B$_{6}$Cs$_{2}$H$_{6}$ (Fm$\bar{3}$m) by r²SCAN → separation between the STH level and the top of the valence band 1.26 eV, self-trapping energy for holes 0.54 eV
Ge11Si5O32 (Cmmm) by r²SCAN → separation between the STH level and the top of the valence band 0.79 eV, self-trapping energy for holes 0.20 eV
CaNa$_{2}$O$_{4}$ (Fddd) by r²SCAN → separation between the STH level and the top of the valence band 3.09 eV, self-trapping energy for holes 1.41 eV
CsRbC2O4 (Pnma) by r²SCAN+rVV10 → separation between the STH level and the top of the valence band 3.11 eV, self-trapping energy for holes 1.25 eV
LuO$_{4}$Y (Cm) by r²SCAN → separation between the STH level and the top of the valence band 1.87 eV, self-trapping energy for holes 0.68 eV
CF$_{2}$O$_{4}$S (Cmm2) by r²SCAN+rVV10 → separation between the STH level and the top of the valence band 0.37 eV, self-trapping energy for holes 0.10 eV
Mg7Zn8AlOF31 (Cmm2) by r²SCAN+rVV10 → separation between the STH level and the top of the valence band 3.13 eV, self-trapping energy for holes 1.53 eV
BaZn3(NH2)3ClF4 (P1) by r²SCAN → separation between the STH level and the top of the valence band 1.92 eV, self-trapping energy for holes 0.85 eV
CaHNaO (P4/nmm) by r²SCAN+rVV10 → separation between the STH level and the top of the valence band 3.87 eV, self-trapping energy for holes 0.48 eV
AgInZrF8 (Cc) by r²SCAN → separation between the STH level and the top of the valence band 3.09 eV, self-trapping energy for holes 1.51 eV
TiSi5O12 (C2) by r²SCAN → separation between the STH level and the top of the valence band 1.89 eV, self-trapping energy for holes 0.70 eV
Ca$_{3}$O$_{5}$Si (P6$_{3}$mc) by r²SCAN → separation between the STH level and the top of the valence band 1.91 eV, self-trapping energy for holes 0.78 eV
Al$_{3}$LaO$_{6}$ (C2/c) by r²SCAN → separation between the STH level and the top of the valence band 2.62 eV, self-trapping energy for holes 1.13 eV
Rb4Nb4SbO6(B2O5)3(BO3) (P1) by r²SCAN → separation between the STH level and the top of the valence band 2.54 eV, self-trapping energy for holes 1.11 eV
Lu$_{2}$O$_{4}$ (C2/m) by r²SCAN → separation between the STH level and the top of the valence band 1.74 eV, self-trapping energy for holes 0.62 eV, O-centered hole polaron level depth 1.74 eV
CuMgBeAlS4 (Pc) by r²SCAN → separation between the STH level and the top of the valence band 0.32 eV, self-trapping energy for holes 0.10 eV